CdSn2Te3 (I4/mmm), (100) surface, 8.8 Å film
functional: HSE06
calculated smallest direct gap: 0.693 eV

MoW3Cr2Pd2N2 (Fmmm)
functional: PBEsol
density of states within about 0.4 eV of the Fermi level: 0.918 states/eV per atom
energy of mixing from Mo2CrPdN and W2CrPdN in the P4/mmm structure: -3.451 meV/atom

La₃Ru₂Sn₇ (P2/m, #10), Sn_Ru⁰, 24-atom simulation cell
functional: PBEsol
mean outward shift of the defect site's first shell of neighbours: 0.175 Å
largest shift of a host atom: 0.539 Å

YPd3Al2 (P63/mmc)
functional: HSE06
density of states within about 0.4 eV of the Fermi level: 0.363 states/eV per atom

Ta₄Te₅S₃ (Pm, #6)
functional: rev-vdW-DF2
mean distance from S to its 3 nearest neighbours: 2.465 Å
mean distance from Te to its 3 nearest neighbours: 2.808 Å

Ac₄Se₂TeSH₄ (C2/m, #12)
functional: HSE06
mean distance from Te to its 12 nearest neighbours: 3.280 Å
mean distance from S to its 12 nearest neighbours: 3.247 Å

Au7AgIn2Sn2 (C2/m)
functional: PBEsol
density of states within about 0.4 eV of the Fermi level: 0.356 states/eV per atom

TaCr2 (Fd-3m), Mo substituting for Cr, 1 in 16
functional: HSE06
density of states within about 0.4 eV of the Fermi level: 0.611 states/eV per atom